With LDA against the same mixture relaxed again, we obtain for CuMo2N3 (space group P-6m2) (compare: mixture) a LDA energy relative to the mixture of competing phases of 7 meV/atom. With DFT-r2SCAN, we obtain for Ni3ZnN (space group Pm-3m) (face: (1 0 0), rich: N) a (100) surface energy γ for the lowest-energy termination at the nitrogen-rich limit of 1.11 J m-2 and a (100) work function (most stable termination, N-rich limit) of 4.94 eV. With DFT-r2SCAN, we obtain for Ca4TiGe3O12 (space group R-3) a magnetic moment of 0.0 Bohr magnetons per atom. With DFT-HSE06, we obtain for MnW17S36 (space group Amm2) a calculated bandgap of 0.6 eV.